DFT results

We ran PBEsol on rescaled r²SCAN geometries on a freestanding (112) thin film (t = 1.41 nm) of Al3Hf (I4/mmm) (D022 structure, 6 atomic layers, 300 K, current along [1-10]) (remark: not checked against measurements) and found that its ballistic-limit G/W (chemical potential shift Δμ = -0.2 eV) is 5.52 G₀/nm, its ballistic-limit G/W (chemical potential shift Δμ = -0.1 eV) is 5.81 G₀/nm, its ballistic-limit G/W (chemical potential shift Δμ = +0.1 eV) is 6.64 G₀/nm and its ballistic-limit G/W (chemical potential shift Δμ = +0.2 eV) is 5.80 G₀/nm.